DFT results

TiSi2 (001) (Fddd)/SnSe (100) (Pnma) Schottky contact; r²SCAN+rVV10 with HSE06 band edges (remark: this method failed a lab check: a barrier's change between two metals on one substrate); barrier height ΦBn: 0.0717 eV; barrier height ΦBp: 0.911 eV
2D heterostructure GeH/InSe; r²SCAN+rVV10 with HSE06 band edges; conduction band offset Ec(GeH) − Ec(InSe): 0.913 eV
2D heterostructure W0.75Mo0.25Se2/MoTeS; r²SCAN+rVV10; areal binding energy: 17.6 meV/Å²; interlayer distance: 3.42 Å; interface dipole: -0.0880 eV
Y2C (0001) on top of rhombohedral Ga2O3 (0001), fit 2; r²SCAN+rVV10 (remark: this method failed a lab check: work of separation); work of interfacial separation: 2.34 J m-2
Al (110) on top of CoAl2O4 (110); r²SCAN+rVV10 (remark: this method failed a lab check: work of separation); work of interfacial separation: 1.70 J m-2
TiO2 (101) (P4_2/mnm) on top of rhombohedral MoS2 (0001); r²SCAN+rVV10; work of interfacial separation: 0.374 J m-2; d_min (film–substrate): 2.95 Å; interface dipole: 0.0942 eV
Fe7Al in I4/mmm, #139; r2SCAN meta-GGA; mass of Al taken up in step 1 relative to initial sample mass: 2.6 %
I41/amd Mo2N(001) on Pm-3m ScRh3(100); r²SCAN+rVV10; work of interfacial separation: 4.19 J m-2; d_min (film–substrate): 2.21 Å; contact potential: -1.26 eV